MgSnGe2Cl8 (space group P-1, no. 2) by r²SCAN+rVV10 shifted to the HSE06 gap -> lowest photon energy with direct absorption coefficient α_dir ≥ 1 μm⁻¹ 3.84 eV, computed excess of the optical onset over the energy gap 0.21 eV, lowest photon energy with direct absorption coefficient α_dir ≥ 10 μm⁻¹ 4.05 eV, direct absorption coefficient at 589 nm 0.00 per μm, ideal solar cell efficiency for a 0.5 μm thick absorber with direct absorption only 0.2 %
niobium gold carbide Nb2AuC (space group R-3m, no. 166) by r²SCAN -> spectral position of the reflectivity minimum 580 nm, reflectivity at the dip 46 %
lanthanum bismuth fluoride La2BiF11 (space group Ibam, no. 72) by r²SCAN -> occupation n_5d per La atom 0.9, centroid of the occupied La 5d PDOS (E_VBM = 0) -2.09 eV, occupation n_4f per La atom 0.2, centroid of the occupied La 4f PDOS (E_VBM = 0) -1.32 eV, occupation n_6s per Bi atom 1.0, centroid of the occupied Bi 6s PDOS (E_VBM = 0) -8.41 eV
YZrFe6B4 (space group Pmmm) by r²SCAN -> Y 4d partial density of states at the Fermi level per eV per Y atom 0.18, Zr 4d partial density of states at the Fermi level per eV per Zr atom 0.34, Fe 3d partial density of states at the Fermi level per eV per Fe atom 0.75, B 2p partial density of states at the Fermi level per eV per B atom 0.12
Eu2SiN3 (space group Cmce, no. 64) by r²SCAN -> R at λ = 450 nm 19 %, R at λ = 550 nm 19 %, R at λ = 633 nm 22 %, R at λ = 650 nm 22 %
AcCoGeH (space group P4/nmm, no. 129) by r²SCAN -> g(EF) 0.40 per eV per atom
Co2Pd5Pt4 (space group P2/m) by r²SCAN -> distance between nearest cobalt atoms 2.39 Å, closest Co–Pd contact distance 2.59 Å, closest Co–Pt contact distance 2.59 Å, distance between nearest palladium atoms 2.71 Å
titanium molybdenum manganese boride TiMo3Mn2B4 (space group Amm2, no. 38) by r²SCAN -> C44 162 GPa, C55 229 GPa, C66 227 GPa
Y3AgCd3Ga2 (space group P-62m) by r²SCAN -> real permittivity ε′ at 633 nm 3.9, ε″(633 nm) 23
C17H17ClIN3O (space group Cc, no. 9) by r²SCAN+rVV10 -> heat of formation -0.05 eV/atom
cesium manganese chloride Cs4Mn3Cl10 (space group I4/mmm, no. 139) by HSE -> computed VBM–CBM gap 5.36 eV
Rb2Cu2TiS4 (space group P42/mcm) by r²SCAN -> occupation n_3p per S atom 4.9, centroid of the occupied S 3p PDOS (E_VBM = 0) -2.99 eV